Computed values

Fr2RuBr6 [Fm-3m]
functional: HSE
calculated bandgap: 1.40 eV

K5TeO6 [C2/m]
functional: HSE
calculated bandgap: 0.68 eV

LiNiPaSe3 [P2_1/m]
functional: HSE
calculated bandgap: 0.83 eV

Zn2SnO4 [Cmmm]
functional: HSE
calculated bandgap: 2.49 eV

Bi2MnS4 [Fd-3m]
functional: HSE
calculated bandgap: 2.22 eV

Zn$_{6}$Pt$_{3}$Ba$_{2}$ [P$\bar{6}$2m]
functional: r²SCAN
calculated bandgap: 0.00 eV

MgSrGe$_{2}$O$_{6}$ [C2/c]
functional: HSE
calculated bandgap: 5.21 eV

Ni$_{2}$SbAs$_{3}$ [Pm]
functional: r²SCAN
calculated bandgap: 0.00 eV

ScCr2Te4 [C2/m]
functional: HSE
calculated bandgap: 0.00 eV

CeBr$_{4}$ [P2/c]
functional: r²SCAN+rVV10
calculated bandgap: 1.20 eV

Sn$_{2}$Zn$_{3}$O$_{7}$ [Cmc2$_{1}$]
functional: GW (G0W0@r²SCAN)
calculated bandgap: 3.35 eV

AlBO$_{3}$ [Pnma]
functional: r²SCAN
calculated bandgap: 6.48 eV

InRhTb$_{4}$ [F$\bar{4}$3m]
functional: r²SCAN
remark: 4f levels left out
calculated bandgap: 0.00 eV

CrLi$_{4}$SiO$_{6}$ [C2]
functional: HSE
calculated bandgap: 2.41 eV

IrFeMnSi [F$\bar{4}$3m]
functional: HSE
calculated bandgap: 0.00 eV

Fe$_{2}$GdBaO$_{5}$ [Pmma]
functional: HSE
calculated bandgap: 1.92 eV